With PBEsol, we obtain for the Rh-Au-Ga compound RhAuGa$_{3}$ (space group C2/m, monoclinic) a lowest ω$_{opt}$(Γ) (< 0 if imaginary) of 24.68 cm⁻¹. Calculations on Y$_{2}$GaSi$_{2}$ (yttrium gallium silicide) (space group Immm, orthorhombic) with PET-OMAD-S (machine-learned potential) yield a lowest ω$_{opt}$(Γ) (< 0 if imaginary) of 97.27 cm⁻¹. Calculations on MnSn$_{4}$Te$_{5}$ (manganese tin telluride) (space group I4, tetragonal) with PET-OMat-S (machine-learned potential) (remark: not the ground state) yield a lowest ω$_{opt}$(Γ) (< 0 if imaginary) of 40.57 cm⁻¹. With PBEsol, we obtain for BiIn3S6 (space group P21/m) a lowest ω$_{opt}$(Γ) (< 0 if imaginary) of 20.40 cm⁻¹. With PET-OMat-S (machine-learned potential), we obtain for the Mo-Ni-Zn compound MoNi$_{2}$Zn (space group P4/mmm, tetragonal) a lowest ω$_{opt}$(Γ) (< 0 if imaginary) of 138.7 cm⁻¹. Calculations on the V-Au compound VAu$_{3}$ (space group P4/nmm, tetragonal) with PBEsol yield a lowest ω$_{opt}$(Γ) (< 0 if imaginary) of 49.59 cm⁻¹. With PBEsol, we obtain for the Zr-Rh-Zn compound Zr$_{5}$RhZn$_{4}$ (space group P4/mmm, tetragonal) a lowest ω$_{opt}$(Γ) (< 0 if imaginary) of 50.37 cm⁻¹. Calculations on the Co-Pt-Cu compound Co$_{5}$Pt$_{6}$Cu (space group Cmmm, orthorhombic) with EAM (force field) yield a lowest ω$_{opt}$(Γ) (< 0 if imaginary) of 76.31 cm⁻¹.